Calculated properties

ScHfPt4Ga2 in P-6m2 was studied in r2SCAN, where its Sc 3d orbital occupancy per atom equals 1.7, its barycentre of the filled part of the Sc 3d band referenced to the Fermi energy equals -2.49 eV, its Hf 5d orbital occupancy per atom equals 2.8, its barycentre of the filled part of the Hf 5d band referenced to the Fermi energy equals -3.11 eV, its Pt 5d orbital occupancy per atom equals 8.9 and its barycentre of the filled part of the Pt 5d band referenced to the Fermi energy equals -3.78 eV.
La$_{3}$AuSi$_{3}$ in Imm2, #44 was studied in r2SCAN, where its net spin moment equals 0.00 μB per atom.